Calculated properties

According to r2SCAN, Ni₂CoNb₃Si₃ (P3m1) (biaxially strained by -1% in the (0001) plane) has a strain normal to the (0001) plane of 0.982 %.

According to WC, CuNb₂ (P6₃/mmc) (at 20 GPa) has a density of states within about 0.2 eV of the Fermi level of 0.843 states/eV per atom.

At the HSE06 level, Hf4MnCu (P4/mmm) (remark: doubtful: the run may have ended in a false, metastable or unconverged electronic or spin state) shows a net magnetic moment of 0.0 μB/atom.

At the r²SCAN+D3(BJ) level, Hf₄O₄TeS₃ (Pmm2) shows a volume of 14 Å³/atom.

According to SevenNet-l3i5 (machine-learned potential), double perovskite OsCuBa₂O₆ (biaxially strained by -1.5% in the (001) plane) has a volume of 14 Å³/atom.

As measured, SnS (Pnma) has a formation enthalpy of -100 kJ/mol (298 K). According to r²SCAN+rVV10, beta-SnS (Cmcm) has a formation energy of -0.6 eV/atom.

According to WC, Ag6O2ClBr (Cmmm) has a lowest optical phonon at the zone centre (negative if imaginary) of -54.49 cm⁻¹.

In the lab, SrC2 (I4/mmm) shows a formation enthalpy of -0.259 eV/atom (tetragonal, 298.15 K). According to MACE-MPA-0+D3(BJ) (machine-learned potential), tetragonal SrC2 (I4/mmm) has a formation energy of 0.0 eV/atom.